First-principles data

According to DFT (r2SCAN), Ni$_2$AlSi (Fm-3m) has a net spin moment of 0.0 Bohr magnetons per atom.
According to DFT (r2SCAN), Ni$_2$FeO$_3$ (Immm) has a net spin moment of 0.0 Bohr magnetons per atom.
At the DFT (r2SCAN) level, Sc$_6$SbO$_{12}$ (R-3) (remark: the magnetic order is undecided) shows a net spin moment of 0.1 Bohr magnetons per atom.
According to DFT (r2SCAN), Ra$_3$Ac(BO$_3$)$_3$ (R-3) has a net spin moment of 0.0 Bohr magnetons per atom.
At the hybrid DFT (HSE06) level, rosiaite-type SrSb$_2$O$_6$ shows a net spin moment of 0.0 Bohr magnetons per atom.
At the rev-vdW-DF2 level, COF$_2$ (Cmcm) shows a net spin moment of 0.0 Bohr magnetons per atom.
At the r²SCAN+rVV10 level, spinel HgIn$_2$S$_4$ shows a net spin moment of 0.0 Bohr magnetons per atom.
According to DFT (r2SCAN), W$_3$O$_8$ (Cmmm) has a net spin moment of 0.0 Bohr magnetons per atom.